Simulation summary

compound & case & method & remark & nuclear quadrupole coupling constant C_Q of ⁷¹Ga [MHz] \\
\hline
amorphous InGaZnO4 (cooled at 3 K/ps) & Ga atom (bonded to 4 O; 3.76 Å from the defect) at an O vacancy (charge 0; the missing O was bonded to 2 In, 1 Ga and 1 Zn; nearest metals Zn at 1.5 Å, In at 1.9 Å, Ga at 2.1 Å, In at 3.0 Å and Ga at 3.6 Å) & HSE06 on r²SCAN geometries & such values missed their lab check; a learned potential made the glass; includes a lasting rearrangement of the glass; the sign means little, as η is near 1 & -12.4 \\